Compound & Symmetry & System & Method & Remark & Result \\
\hline
silver zinc indium sulfide (AgZn3InS5) & P1 & Cl_S defect (site 5 of 10), 1-in-20 replacement & GGA-PBEsol & doubtful: the moment doesn't fit the electron count, so bands are partly filled on this k-mesh & M_tot per cell 0.750 Bohr magnetons; largest local magnetic moment (spin contribution) 0.175 Bohr magnetons \\
pyrite-type lead(IV) oxide & Pa-3 & Al_Pb defect, 1-in-16 replacement & Hartree-Fock & - & M_tot per cell 1 Bohr magnetons; largest local magnetic moment (spin contribution) 0.602 Bohr magnetons \\
NaK2BP2 & C2/m & Sr_K defect (6-fold site), 1-in-12 replacement & r²SCAN & - & M_tot per cell 1 Bohr magnetons; largest local magnetic moment (spin contribution) 0.052 Bohr magnetons \\
zircon-type ScVO4 & I41/amd & Re substituting for Sc, 1 in 6 & r²SCAN & - & M_tot per cell 2 Bohr magnetons \\
scandium sesquiselenide & C2/c & V_Se (q = 0) defect (site 2 of 2), 30-atom supercell & GGA-PBEsol & doubtful: the moment doesn't fit the electron count, so bands are partly filled on this k-mesh & M_tot per cell 1.04 Bohr magnetons; largest local magnetic moment (spin contribution) 0.113 Bohr magnetons \\
sodium indium gallium fluoride (NaIn2GaF6) & Fm-3m & Pb_Ga defect, 1-in-4 replacement & GGA-PBEsol & - & M_tot per cell 1 Bohr magnetons; largest local magnetic moment (spin contribution) 0.091 Bohr magnetons \\
Na2BSO4F3 & P-1 & N_O defect (site 2 of 4), dopant: N, 6.25% & r²SCAN+D3(BJ) & - & M_tot per cell 1 Bohr magnetons; largest local magnetic moment (spin contribution) 0.522 Bohr magnetons \\
dimagnesium silicate & Cmc2_1 & Bi_Mg defect (4-fold site), 1-in-20 replacement & r²SCAN+D4 & - & M_tot per cell 1 Bohr magnetons; largest local magnetic moment (spin contribution) 0.082 Bohr magnetons \\
indium gallium aluminum nitride (InGa3Al2N6) & C2 & C_N defect (site 1 of 3), 1-in-18 replacement & r²SCAN & - & M_tot per cell 1 Bohr magnetons; largest local magnetic moment (spin contribution) 0.384 Bohr magnetons \\
rubidium potassium zinc germanide (Rb3KZn2Ge2) & Pm & H_i (q = 0) defect, 32-atom supercell & r²SCAN+D3(BJ) & doubtful & M_tot per cell 0.250 Bohr magnetons; largest local magnetic moment (spin contribution) 0.010 Bohr magnetons \\
SrZnSbF & P4/nmm & neutral F vacancy, 32-atom cell & r²SCAN & doubtful: the moment doesn't fit the electron count, so bands are partly filled on this k-mesh & M_tot per cell 0.778 Bohr magnetons; largest local magnetic moment (spin contribution) 0.024 Bohr magnetons \\
magnesium scandium tantalum oxide (Mg2ScTaO6) & R3 & Zr_Sc defect, 1-in-4 replacement & mBEEF & - & M_tot per cell 0.999 Bohr magnetons; largest local magnetic moment (spin contribution) 0.208 Bohr magnetons \\